Calculated properties

PBE0-D3(BJ)/SMD//B3LYP-D4 predicts that the cleavage of the Ge–Si bond by HF in water for the GeH(GeH3)2-SiH3 cluster model of SiGe (direct mechanism with no adduct intermediate, 3 additional explicit waters, etchant concentration 1 mol/L) (remark: this method missed its lab check; the change with temperature is unreliable; ωB97M-V's barriers for Ge and SiGe are far above those from measured etch rates) has a log10 of the Eyring rate per bond in s⁻¹ (80 °C, 1 mol/L of etchant) of -17.6.